{"formula": "SbSeCl", "sg": "P3m1", "case": "sheet, 3 layers", "xc": "TASK", "remark": "doubtful", "electron affinity [eV]": 3.81}
{"formula": "NaCl-type SrS", "case": "(110) surface plane, 6.3 Å slab", "xc": "DFT (PBEsol)", "electron affinity [eV]": 2.39}
{"formula": "Bi2Ti2O7", "sg": "C2/m", "case": "(110) surface, 5.6 Å film", "xc": "r2SCAN meta-GGA", "electron affinity [eV]": 4.15}
{"formula": "Li2SrAsH", "sg": "Cmcm", "case": "(100) surface plane, 8.4 Å slab", "xc": "r2SCAN meta-GGA", "electron affinity [eV]": 2.03}
{"formula": "LiYS2", "sg": "I4_1/amd", "case": "(101) surface plane, 9.7 Å slab", "xc": "HSE06 hybrid DFT", "electron affinity [eV]": 3.09}
{"formula": "MgCdHgTe3", "sg": "Cm", "case": "(010) surface plane, 4.6 Å slab", "xc": "DFT (PBEsol)", "electron affinity [eV]": 3.46}
{"formula": "Hg3STe2", "sg": "Imm2", "case": "(100) surface, 8.9 Å film", "xc": "HSE06 hybrid DFT", "electron affinity [eV]": 4.17}
{"formula": "ordered Ba0.5Sr0.5Te", "sg": "R3m", "case": "(11-20) surface plane, 11.7 Å slab", "xc": "PBEsol+D3(BJ)", "electron affinity [eV]": 1.87}
{"formula": "LiNbO3-type MgTiO3", "sg": "R3c", "case": "(11-20) surface, 10.1 Å film", "xc": "DFT (PBEsol)", "electron affinity [eV]": 4.12}
{"formula": "YInSe3", "sg": "R3m", "case": "2D sheet, 1-layer", "xc": "HSE06+D3(BJ)", "remark": "doubtful", "electron affinity [eV]": 4.19}
{"formula": "Al3AsSb2", "sg": "I-4m2", "case": "(100) surface, 8.5 Å film", "xc": "r2SCAN+rVV10", "electron affinity [eV]": 4.14}
{"formula": "CaIrO4", "sg": "P2_1/c", "case": "(010) surface plane, 5.1 Å slab", "xc": "HSE06 hybrid DFT", "electron affinity [eV]": 5.07}